DFT results

tetragonal CSi$_3$ in P$\bar{4}$m2, No. 115; DFT (PBEsol); density: 2.742 g/cm^3; nearest-neighbor distance averaged over all atoms: 2.052 Å; length of lattice vector a: 3.411 Å; cell parameter along the c axis: 5.010 Å; average distance from the C site to its 4 nearest neighbors: 1.978 Å